formula, symmetry, case, functional, remark, result, measured
SC16 gallium monoarsenide, Pa-3, "(001) face, 6.9 Å thick film", r2SCAN meta-GGA, -, theoretical band gap 1.57 eV, "bulk GaAs (cubic (Td)): band gap = 1.5 eV (single crystal, direct)"
monoclinic HgSn3SbAs, P21/m, -, HSE06 hybrid DFT, -, theoretical band gap 0.00 eV, -
orthorhombic ordered Ba3.5Sr0.5PdAu3, Fmm2, -, r2SCAN meta-GGA, -, density of states within about 0.4 eV of the Fermi level 0.625 states/eV per atom; energy of mixing from Sr4PdAu3 and Ba4PdAu3 in the Pmm2 structure 2.847 meV/atom, -
triclinic ordered Sn0.5Ge0.5SSe0.5Te0.5, P1, -, r²SCAN+D3(BJ), -, volume 25.0 Å³ per atom, -
SrTiSi2O7, Cmcm, "Sb substituting for Si, 1 in 8", WC, -, net spin moment of the cell 1 μB; largest spin moment on one atom 0.369 μB, -
tetragonal ordered TiIn0.5Ga0.5, P4/mmm, "(110) face, 6.1 Å thick film", r2SCAN meta-GGA, -, density of states within about 0.2 eV of the Fermi level 1.154 states/eV per atom, -
orthorhombic HfTi2SiO8, Imm2, "(010) face, 9.7 Å thick film", DFT (PBEsol), -, surface energy 0.94 J/m², -
monoclinic ordered CdSiAs0.5P1.5, C2, -, r2SCAN meta-GGA, -, hole mass (harmonic mean over directions) 0.259 m_e; highest zone-centre vibration of the computed cell 475.0 cm⁻¹; energy of mixing from CdSiP2 and CdSiAs2 in the I-42d structure 3.275 meV/atom, -
orthorhombic LaYPt2, Amm2, "(010) face, 5.7 Å thick film", HISS, doubtful: it includes the strain energy of another functional's geometry, surface energy 1.30 J/m², -
cubic RhNiAl2, Fm-3m, "(110) face, 12.4 Å thick film", r2SCAN meta-GGA, -, work function 4.90 eV, -
monoclinic molybdenum diarsenide, C2/m, "(010) face, 4.9 Å thick film", DFT (PBEsol), -, surface energy 1.65 J/m², -
triclinic Rb4Fe2S5, P-1, -, r2SCAN meta-GGA, not the ground state; doubtful: the cell isn't fully relaxed, density of states within about 0.4 eV of the Fermi level 0.344 states/eV per atom; spin polarisation near the Fermi level 38.64 %; largest spin moment on one atom 3.581 μB, -
monoclinic IrPt4Pd3, C2/m, "neutral palladium on the iridium site, 32 atoms per supercell", optB88-vdW, -, density of states within about 0.4 eV of the Fermi level 1.505 states/eV per atom, -
Nb3VO8, C2/m, -, r2SCAN meta-GGA, -, mean distance from V to its 4 nearest neighbours 2.080 Å; mean distance from Nb to its 4 nearest neighbours 1.924 Å, -
cubic Mo3Ir, Pm-3n, "iridium-site tin, substitution level 1/8", r²SCAN+SOC, -, density of states within about 0.4 eV of the Fermi level 0.964 states/eV per atom, -
BrCl, Cmcm, -, PET-MAD-S 1.6+D3(BJ) (machine-learned potential), -, shear modulus (Hill average) 8.26 GPa; Young's modulus (Hill average) 19.98 GPa; Poisson's ratio (Hill average) 0.210, -
monoclinic MgIrP, P21/c, -, r²SCAN+rVV10, -, density of states within about 0.4 eV of the Fermi level 0.198 states/eV per atom, -
Rh3Co3Al2, Pm, -, HSE06 hybrid DFT, -, theoretical band gap 0.00 eV, -
La8PtAu2, C2/m, "(110) surface, 10.0 Å film", r2SCAN meta-GGA, -, work function 2.74 eV, -
tetragonal NiCuZnAl, P4mm, "neutral zinc vacancy, 32-atom host supercell, chemical potentials taken from the elemental phases", HSE06 hybrid DFT, doubtful: it includes the strain energy of another functional's geometry, formation energy 1.55 eV, -
trigonal diiron silicide, P-3m1, "iron-site copper (next to 3 Fe and 5 Si), substitution level 1/24", DFT (PBEsol), -, density of states within about 0.4 eV of the Fermi level 0.684 states/eV per atom; spin polarisation near the Fermi level 16.12 %; net spin moment of the cell 23.21 μB; largest spin moment on one atom 2.557 μB, -
orthorhombic ZrAuGa, Pnma, "(110) face, 5.2 Å thick film", DFT (PBEsol), -, work function 4.37 eV, -
cubic HfMn4Al, F-43m, -, r2SCAN meta-GGA, doubtful, largest spin moment on one atom 1.038 μB, -
tetragonal Cs2NaErF6, I4/mmm, -, DFT (PBEsol), not the ground state, lattice constant a 6.361 Å; lattice constant c 8.988 Å, -